Simulation summary

Cu₂₈LuLa₃O₄₈ in Fm-3; r²SCAN+U; mass density: 6.75 g/cm3; E_hull (compound itself excluded from the hull): 92 meV atom⁻¹
Lu8Bi7TaO32 in C2; r²SCANh; mass density: 9.94 g/cm3; E_hull (compound itself excluded from the hull): 0 meV atom⁻¹